Simulation summary

According to r2SCAN+D3(BJ)-ATM, CuK4CsO2Se in P4/mmm has a volume per atom of 28.6 Å^3/atom.
According to r2SCAN, GaInSc2N4 in Cmmm (+2.4% biaxial strain in the (100) plane) has a volume per atom of 11.8 Å^3/atom.
At the r2SCAN level, Hf2Nb5 in R-3m shows a volume per atom of 19.1 Å^3/atom.
At the MACE-MPA-0 (machine-learned potential) level, Au4Sr4As3P in Imm2 (-0.5% biaxial strain in the (001) plane) shows a volume per atom of 26.3 Å^3/atom.
According to PBEsol, RhPbCl6 in R-3m (remark: doubtful) has a volume per atom of 31.8 Å^3/atom.
At the PET-MAD-S 1.6 (machine-learned potential) level, Ag2MgSiSe4 in Pmn2_1 shows a volume per atom of 25.0 Å^3/atom.
At the r2SCAN level, AuPdBa2P2 in P-6m2 (at 2 GPa) shows a volume per atom of 24.4 Å^3/atom.
At the HSE06 level, Cd3SnS2Se2 in R3m shows a volume per atom of 22.7 Å^3/atom.
According to PBEsol, Cs3ClBr2 in Immm has a volume per atom of 44.7 Å^3/atom.
According to HSE12, HgCdSTe in Cm has a volume per atom of 30.0 Å^3/atom.
At the SG4 level, InCu4 in I4/m shows a volume per atom of 13.2 Å^3/atom.
According to r2SCAN, TaHf2C2N in I4mm has a volume per atom of 11.7 Å^3/atom.